{"compound": "6-layer MoSe2 slab with the stacking sequence AbA BcB AbA BcB AbA BcB", "system": "sites lettered from the bottom, anions in capitals", "method": "r²SCAN+rVV10", "remark": "not checked against measurements", "proportion of the conduction-band-edge state localised in layer 5 from the bottom [%]": 20, "proportion of the conduction-band-edge state localised in layer 6 from the bottom [%]": 5}
{"compound": "a 6-layer stack of BN in Ab Bc Ab Bc Ab Bc stacking", "system": "sites lettered from the bottom, anions in capitals", "method": "rev-vdW-DF2 with spin-orbit coupling", "remark": "not checked against measurements", "proportion of the conduction-band-edge state localised in layer 5 from the bottom [%]": 12, "proportion of the conduction-band-edge state localised in layer 6 from the bottom [%]": 4}
{"compound": "6-layer stack of H-MoTe2 in AbA BcB AbA BcB AbA BcB stacking", "system": "sites lettered from the bottom, anions in capitals", "method": "r²SCAN+rVV10", "remark": "not checked against measurements", "proportion of the conduction-band-edge state localised in layer 5 from the bottom [%]": 20, "proportion of the conduction-band-edge state localised in layer 6 from the bottom [%]": 5}